- sapphire (alumina), interstitial Mo atom (Moᵢ), charge +1, spin 1/2, about Ci symmetry, nucleus: Al with 6 O at 1.84 to 1.98 Å, 3.69 Å from the atom with the most spin, mean of 2 alike: r²SCAN on HSE06 geometries Voronoi spin population of the atom 0.001 electrons
- W(NtBu)2(NMe2)2 adsorbed on hydroxylated wurtzite ZnO(0001), with 5.6 bridging OH per nm², coverage 0.69 per nm², intact: ωB97M-V//r²SCAN+rVV10 (remark: not checked against measurements; the slab has an unscreened polarization field; a bond of the surface opens) adsorption energy (negative if bound) -2.49 eV
- O-site N near the a-Al₂O₃/a-In₃GaZn₂O₈ interface, 6.9 Å into the amorphous In3GaZn2O8 from interface 1: TASK (remark: one site in one model; the glass itself may hold the carrier; includes a wider rearrangement of the stack; the same calculation in HSE06 missed its lab check) thermodynamic transition level ε(+5/+3) relative to the valence band maximum of amorphous In₃GaZn₂O₈ 0.47 eV, thermodynamic transition level ε(+3/-1) relative to the valence band maximum of amorphous In₃GaZn₂O₈ 0.76 eV
- amorphous In-Zn-O with In:Zn = 1:2, O atom (bonded to 1 In and 3 Zn at 2.01 to 2.21 Å), defect-free, quenched sample 4: DFT (r2SCAN) (remark: such values missed their lab check; a learned potential made the glass; the sign means little, as η is near 1) ¹⁷O QCC (C_Q) -2.80 MHz, electric field gradient asymmetry parameter 0.99
- partially F-terminated AlN(0001) (three F to every four top Al atoms), Cl atom (bonded to Al) of intact adsorbed AlCl3, coverage 1.00 per nm²: r²SCAN+rVV10 (remark: the slab has an unscreened polarization field; partly dissociated, with a bond stretched by over 18%; at best metastable, as a reacted form is lower; a bond of the surface opens) d(Cl–Al) 2.05 Å, height above the topmost non-hydrogen atom of the adsorbate-free surface 3.0 Å
- Si–C bond-breaking reaction of SiF₃-C(SiH₃)₃ (a cluster modeling SiC or SiCO) with F⁻ in water, 3 further explicit waters, etchant at 1 mol/L, associative path: LC-ωPBE-D3(BJ)/SMD//B3LYP-D4 (remark: this method missed its lab check) relative Gibbs energy of the post-reaction complex (25 °C, separated reactants as zero) -89.6 kJ mol⁻¹
- isolated Ge atom dissolved in a-SiOC (9% C, no H), Fermi level at mid-gap: HSE06 on r²SCAN geometries (remark: not checked against measurements; the glass is a bond-switching model; no lower charge was tried) q of the most stable charge state 0.00 e
- amorphous Si₃N₄ surface carrying 4.3 × 10¹⁴ NH₂/cm² and 4.3 × 10¹⁴ NH/cm², band of the N-H stretch of weakly hydrogen-bonded NH bonded to Hf and two Si (one mode per cell) at the reacting site after the step N-H* + Hf(NMe2)4 → N-Hf(NMe2)3* + HNMe2, 1.2 nm² cell: r²SCAN+rVV10 (remark: such values missed their lab check in r2SCAN+rVV10; one small patch, and a learned potential made the glass; the product may have lower forms; rough for a hydrogen-bonded group) anharmonic frequency (Morse estimate) 3122 1/cm
- hexagonal germanium dioxide, Ge vacancy (VGe), net spin 1 μB at charge -1 and 0 μB at charge -2, in a metastable form at charge -1: DFT (r2SCAN) (remark: one charge is never the lowest (negative U); from an extrapolated curve; such values missed their lab check) E(q = -1, Req of q = -2) − E(q = -1, Req of q = -1) 1.53 eV
- amorphous SiBCN containing 8 atomic percent hydrogen (modeled as Si₂₈B₂₄N₅₄C₈H₁₀), reaction B-N + CH3OH → B-OCH3 + H-N of one molecule with one B-N bond, at one 1.51 Å bond picked as typical, with the attacked B bonded to 2 N and 1 C, and the leaving N to 1 B and 2 Si at angles of 124° and 140° to the bond: r²SCAN on r²SCAN+rVV10 geometries (remark: not checked against measurements; the glass is a bond-switching model; this glass's gap and easiest reactions may be those of defects) pre-reactive complex energy relative to the separated reactants (free molecule and empty glass) -0.26 eV
- amorphous Ga-Zn oxide (Ga:Zn = 1:1), Ga atom (bonded to 5 O; to 4 O without the defect; 3.71 Å from the defect) at interstitial H (charge -1; as a hydroxyl; nearest metals Zn at 2.4 Å, Ga at 2.5 Å, Ga at 2.6 Å, Zn at 2.7 Å and Ga at 3.0 Å): DFT (r2SCAN) (remark: such values missed their lab check; a learned potential made the glass; metals trap two of the electrons; includes a lasting rearrangement of the glass) C_Q(⁷¹Ga) 12.8 MHz, electric field gradient asymmetry parameter 0.83
- TiSi (titanium monosilicide) (Pnma), In diffusion by exchange with a vacancy, on Si's site, paired with a vacancy of Si, axes b < c < a: optB86b-vdW on r²SCAN geometries (remark: the same calculation in r2SCAN missed its lab check) activation energy of diffusion at a fixed vacancy concentration 2.85 eV
- transition state of the gas-phase ligand exchange Ta((CH3)3CN)(N(CH3)2)3 + SiH2Cl2 → TaH((CH3)3CN)(N(CH3)2)2 + SiHCl2N(CH3)2, singlet path: ωB97X-D3(BJ) modulus of the imaginary frequency ω‡ 147 1/cm, Hirshfeld partial charge summed over the first reactant's atoms 0.07 e
- cubic Y2O3 (Ia-3), N on O's site next to interstitial H, charge -1, spin 1/2, about C1 symmetry, nucleus: Y with 5 O at 2.24 to 2.39 Å, 1 N at 2.43 Å and 1 H at 2.53 Å, with the most spin: DD-PBE0 on HSE06 geometries (remark: this charge is never the stable one) Voronoi spin population of the atom 0.160 electrons
- Al vacancy near the interface of Si₃N₄ on polar Al₀.₂₅Ga₀.₇₅N surfaces, 1.4 Å into the Al0.25Ga0.75N from interface 2, the N face, (000-1), of Al0.25Ga0.75N against Si3N4, at a site bonded to 4 N: hybrid DFT (HSE06) (remark: one site in one model) total spin magnetization in charge state -1 2 μB, d_min(N–N) across the vacancy, q = -1 1.26 Å, largest local magnetic moment by Hirshfeld analysis, on N, charge state -1 0.88 μB
- Si (silicon) (Fd-3m), Mo substituting for Si at the 30° Shockley partial, Burgers vector 1/6⟨112⟩, line along ⟨110⟩, glide plane (111), core structure: glide set, with its core atoms paired along the line, one defect per 15.4 Å of line: dielectric-dependent r²SCAN hybrid on r²SCAN geometries (remark: the same calculation in r2SCAN missed its lab check) binding energy to the dislocation in charge state 0 (positive = attractive) 0.36 eV
- TaN(001)/m-HfO₂(001)/TaN(001) MIM structure, O atom (bonded to 2 Hf at 1.89 to 2.12 Å and 1 Ta at 2.22 Å; 3.1 Å from the defect's centre; 2.0 Å into the monoclinic HfO2(001) from the electrode's outer plane) at Cl on O's site (2.2 Å into the monoclinic HfO2(001) from the electrode's outer plane) in a stack: r²SCAN ΔSCF (remark: atoms' shifts narrowly missed their lab check; one small model of the interface; the stack has a lower, rebuilt form; the shift's zero is unsure by a few tenths of an eV) oxygen 1s core-electron binding energy relative to its average between 3 and 5.5 Å from the metal in defect-free monoclinic HfO₂(001) 0.05 eV
- 4H-SiC(0001) slab with one H adsorbed on every first-layer Si atom, band of the skeletal bend at N bonded to two C and Hf (mixed with the skeletal bend at Hf bonded to three N and Si; torsion of CH3 bonded to N; 2 modes per cell) at the reacting site after the step Si-H* + Hf(NMe2)4 → Si-Hf(NMe2)3* + HNMe2, 1.0 nm² cell: DFT-PBEsol (remark: the product may have lower forms; less sure, as it couples to atoms that were held) mean harmonic wavenumber weighted by IR intensity 285 1/cm
- β-gallium oxide, Ir at the Ga position (IrGa), charge +2, spin 1, on the Ga site with 6 O at a mean 2.00 Å, about Cs symmetry, nucleus: Ga with 6 O at 1.91 to 2.11 Å, 3.13 Å from the atom with the most spin, mean of 2 alike: PBEsol on HSE06 geometries nuclear quadrupole coupling constant (NQCC) of gallium-69 13.5 MHz, Voronoi spin population of the atom -0.002 electrons
- HfN (hafnium nitride) (Fm-3m), Zr diffusion by exchange with a vacancy, on Hf's site, paired with a vacancy of Hf: DFT (r2SCAN) (remark: this method missed its lab check) activation energy of diffusion at a fixed vacancy concentration 4.75 eV
- NiF₂(110), reaction Ni* + 2 F* + 2 H2(g) → Ni vacancy + NiH2(g) + 2 HF(g) at a top Ni atom (originally bonded to 5 F), 1.20 nm² cell: ωB97M-V//r²SCAN+rVV10 (remark: r2SCAN+rVV10 missed its lab check on which materials etch; another spin state is close in energy) overall energy of reaction per atom etched 7.36 eV
- hydroxylated (0001) surface of hexagonal La₂O₃ with 10.0 OH groups per nm², reaction O-Zr(C5H5)(NMe2)2* + H2O → O-Zr(C5H5)(NMe2)(OH)* + HNMe2 (co-reactant's ligand exchange; following O-H* + ZrCp(NMe2)3 → O-Zr(C5H5)(NMe2)2* + HNMe2; the grafted Zr is bonded to one O and one OH of the surface), 1.20 nm² cell: r²SCAN+rVV10 R(H-N) in the transition-state geometry, new bond 1.36 Å, R(Zr-O) in the transition-state geometry, new bond 3.06 Å, transition-state interatomic distance of the O–H bond broken in the reaction 1.18 Å, transition-state interatomic distance of the Zr–N bond broken in the reaction 2.33 Å, lower limit of the transition-state imaginary frequency 702 1/cm
- amorphous In-Ga-O with In:Ga = 1:5, O atom (neighbours Ga at 1.93 Å (which has 4 O), Ga at 1.96 Å (4 O), Ga at 2.00 Å (5 O); 1.98 Å from the defect) at an O vacancy (charge +2; the missing O was bonded to 3 Ga; nearest metals Ga at 1.8 Å, Ga at 2.0 Å, Ga at 2.3 Å, Ga at 2.5 Å and Ga at 3.2 Å): DFT (r2SCAN) (remark: not checked against measurements; a learned potential made the glass; includes a lasting rearrangement of the glass; without the cell's charged background, about 0.2 eV higher per unit of positive charge; with the core hole its sign may differ) initial-state chemical shift of the O 1s binding energy from its mean in the defect-free film 0.56 eV, initial-state contribution to the O 1s binding energy shift, referenced to the same atom with no defect present 0.69 eV
- wurtzite-structure AlN containing 16.7 at.% magnesium and 16.7 at.% silicon relative to total cations, (0001) film at +2% biaxial strain, one quasi-random Al32Mg8Si8N48 cell, uniform polarization reversal through the layered hexagonal structure: DFT (LDA) (remark: not checked against measurements) ΔEsw (switching barrier) 262.8 meV per formula unit, relative energy of the reversed state (initial state = 0, dopants not redistributed) 0.7 meV per formula unit, half the switched polarization along c 125.5 μC/cm²